{"formula": "bare (-111) surface of monoclinic HfO2", "case": "reaction MoCl5 → MoCl4* + Cl* (dissociative adsorption), 1.31 nm² surface cell", "xc": "ωB97M-V//r2SCAN+rVV10", "remark": "r2SCAN+rVV10 missed its lab check on barriers; the product has a lower form", "reverse activation energy [eV]": 0.57}
{"formula": "(10-10) face of beta-Si3N4 carrying 4.5 NH2 and 4.5 NH groups per square nanometer", "case": "etch step (*N)SiF3 + H2O(g) → *NH + SiF3(OH)(g) (H2O breaking the last Si-N back bond; once the site has reacted with 2 HF; the site also has a dative bond to *NH2), 1.32 nm² surface cell", "xc": "rev-vdW-DF2//r2SCAN+rVV10", "remark": "r2SCAN+rVV10 missed its lab check on barriers; a higher saddle may lie on the way; the by-product is still bonded", "activation energy of the reverse reaction starting from the adsorbed products [eV]": 1.20, "effective activation energy Ea,eff (largest rise from any state to any subsequent state, desorption included) [eV]": 1.00}
{"formula": "H-terminated Si0.5Ge0.5(100)-(2×1) with one H per dimer atom", "case": "etch step (*GeH)(*Si)2SiH + Cl2(g) → (*Si)2SiHCl + *GeHCl (Cl2 breaking the Si-Ge dimer bond), Si site, nearest neighbors before the step: H 1.49 Å, Si 2.35 Å, Si 2.36 Å, Ge 2.46 Å, bond broken: 2.46 Å, cell area: 1.22 nm²", "xc": "rev-vdW-DF2//r2SCAN+rVV10", "remark": "r2SCAN+rVV10 missed its lab check on barriers; a lower path may exist; for an etchant aimed at that atom, though a free one may go elsewhere; one random arrangement of the alloy; the molecule's second half may instead land elsewhere or escape", "reverse activation energy [eV]": 2.96}
{"formula": "clean Ge(001)-2x1", "case": "reaction InCl3(g) → InCl2* + Cl* (dissociative adsorption; the two halves go to neighbouring atoms of two dimers in one row) at whichever two nearby dimer atoms give the lowest path (bare Ge and bare Ge), 2.56 nm² surface cell", "xc": "RPBE//r2SCAN+rVV10", "remark": "r2SCAN+rVV10 missed its lab check on barriers; a lower path may exist; a state with two lone dangling bonds may have a lower, spin-polarized form; other bonds change too; the saddle may be that of another motion", "reverse activation energy [eV]": 0.31}
{"formula": "otherwise bare Si(001)-(2×1) strained +3.0% in plane", "case": "reaction SiH3* → SiH2* + H* (decomposition of an adsorbed fragment; the group's H moves to a surface Si atom that is two bonds from its site) at the two atoms of one dimer (Si-SiH3 and Si-H), 2.51 nm² surface cell", "xc": "HSE06-D3(BJ)//r2SCAN+rVV10", "remark": "r2SCAN+rVV10 missed its lab check on barriers; a bare dimer is flat rather than buckled in some state; a spin crossing wasn't calculated; its electronic state is in doubt; on this stretched face a flat dimer may be lower", "reverse activation energy [eV]": 0.46}
{"formula": "amorphous SiO2 with 4.1 OH per nm²", "case": "reaction O-H* + O-AlBr2* → (O)2AlBr* + HBr (later ligand exchange; following O-H* + AlBr3 → O-AlBr2* + HBr; the grafted Al is bonded to one O and one OH of the surface), 1.45 nm² cell", "xc": "rev-vdW-DF2//r2SCAN+rVV10", "remark": "r2SCAN+rVV10 missed its lab check on barriers; one patch of a glass that a learned potential made; other bonds change too", "reverse reaction barrier relative to the adsorbed product state [eV]": 0.34, "Ea,overall incl. desorption (largest energy increase from any state to a later one) [eV]": 1.66}
{"formula": "(111)B-oriented GaAs with a clean 2×2 surface", "case": "reaction SiH4(g) → SiH3* + H* (dissociative adsorption) at two atoms of one trimer (bare As and bare As), 1.66 nm² surface cell", "xc": "HSE06-D3(BJ)//r2SCAN+rVV10", "remark": "r2SCAN+rVV10 missed its lab check on barriers; a lower path may exist; other bonds change too", "reverse activation energy [eV]": 0.54}